Calculated properties

optB86b-vdW predicts that Fr4Au4Se3S (Imm2) (under 3 GPa) has a theoretical band gap of 1.55 eV. optB86b-vdW gives In2Al5P3As4 (R3m) (-4.5% uniaxial deformation along [0001], cell otherwise fixed) a theoretical band gap of 1.10 eV. HSE predicts that Al4NP3 (Amm2) (+0.75% biaxial strain parallel to (001)) has a theoretical band gap of 0.33 eV. r2SCAN+SOC gives Zr2InN (P63/mmc) (+1.5% biaxial strain parallel to (0001)) a theoretical band gap of 0.00 eV. WC predicts that NaAgSe (Cmme) has a theoretical band gap of 1.80 eV. r²SCAN gives Rh2PdZn3 (P4/mmm) (+1% biaxial strain in the (100) plane, other dimensions held) a theoretical band gap of 0.00 eV. HSE gives Ca2MnN2 (C2/m) a theoretical band gap of 0.76 eV. r²SCAN predicts that Sc2InGa2N5 (C2/m) (in the Sc2InAl2N5 lattice) has a theoretical band gap of 2.34 eV. HSE predicts that CsKNaSb (P-3m1) (-3% uniaxial strain parallel to [11-20]) has a theoretical band gap of 0.93 eV. r2SCAN+rVV10 gives Ba2MnZn2As2O2 (I4/mmm) (+1% biaxial strain parallel to (001)) a theoretical band gap of 0.00 eV. HSE12s gives ordered In0.5Al0.5Te (R-3m) a theoretical band gap of 0.00 eV. HSE predicts that GeC (Imm2) has a theoretical band gap of 0.80 eV.